First-principles data

formula; space group; system; theory; remark; result
monoclinic niobium molybdenum nitride (NbMo3N4); C2/m, no. 12; +1% biaxial strain parallel to (010); r²SCAN; -; calculated band gap 0.00 eV
PdTe2; P-3m1; +3.38% shear strain between [1-100] and [0001]; PET-OMAD-S (machine-learned potential); without LO-TO splitting; top optical phonon 182 cm⁻¹
monoclinic hafnium zirconium nitride (HfZr5N6); C2/m, no. 12; +2% biaxial strain parallel to (100); r²SCAN; -; density of states within about 0.4 eV of the Fermi level 0.303 states/eV per atom
orthorhombic Nb2ZrSiO8; Pmm2, no. 25; -; PBEsol; -; volume 10.3 Å³ per atom
hexagonal hafnium vanadium sulfide (HfVS4); P-6m2, no. 187; alternating spin-up and spin-down (0001) planes; vdW-DF-C09; -; "density of states within about 0.4 eV of the Fermi level 0.405 states/eV per atom; largest spin moment on one atom 0.645 μB"
hexagonal TiSiC2; P63mc, no. 186; +3% biaxial strain parallel to (0001); LDA; -; "energy relative to the unstrained cell 25.13 meV/atom; mean in-plane stress, positive in tension 11.40 GPa"
tetragonal strontium ruthenium niobium oxide (Sr2RuNbO6); I4/m, no. 87; uniaxially strained by -3% along [110], zero transverse strain; PBEsol; -; "density of states within about 0.2 eV of the Fermi level 0.328 states/eV per atom; spin polarisation near the Fermi level -70.68 %; largest spin moment on one atom 0.740 μB; energy relative to the unstrained cell 13.44 meV/atom; uniaxial stress, positive in tension -11.78 GPa"
orthorhombic potassium copper arsenide (K2CuAs); Cmcm, no. 63; 3 GPa; PBEsol0; -; calculated smallest direct gap 2.674 eV